an O dangling bond (backed by one Si) near the interface of SiO2 on Si0.75Ge0.25(001) strained to Si, 5.3 Å into the amorphous SiO2 from interface 1, total charge 0, reaction: O-H + H′2 → O-H′ + HH′ | r²SCAN (remark: one path at one site in one model; the same calculation in HSE06 missed its lab check) | energy of the transition state relative to the neutral passivated site alone and H2 in the gas 2.88 eV
an N dangling bond (backed by two Al and one Ga) near the interface of Si3N4 on the polar faces of Al0.25Ga0.75N, 0.8 Å into the Al0.25Ga0.75N from interface 2, the N face, (000-1), of Al0.25Ga0.75N against Si3N4, total charge 0, reaction: N-H + H′2 → N-H′ + HH′ | RPBE (remark: one path at one site in one model; an end point may not be fully relaxed; more than one step, with one saddle converged; not checked against measurements) | energy of the transition state relative to the neutral passivated site alone and H2 in the gas 1.45 eV
Si DB with Si_2O backbonding near the interface of HfO2/SiO2/Si(001), 0.6 Å into the Si from interface 1, the upper (001) face of Si against SiO2, total charge 0, reaction: Si-H + H′2 → Si-H′ + HH′ | HISS (remark: one path at one site in one model; more than one step, with one saddle converged; the same calculation in HSE06 missed its lab check) | energy of the transition state relative to the neutral passivated site alone and H2 in the gas 2.51 eV